Computed values

## [V(OH)(H₂O)₅]+ (solvent: water), octahedral structure, 2S + 1 = 4
B3LYP-D4/C-PCM with no outer waters results
V–OH distance: 2.048 Å
shortest V–O(aqua) bond length: 2.184 Å
length of the longest vanadium–water bond: 2.204 Å

## [V(OH)₂(H₂O)₄]+ (solvent: water), octahedral, S = 1
B3LYP-D4/C-PCM with no outer waters results
V–OH distance: 1.864 Å
shortest V–O(aqua) bond length: 2.121 Å
length of the longest vanadium–water bond: 2.183 Å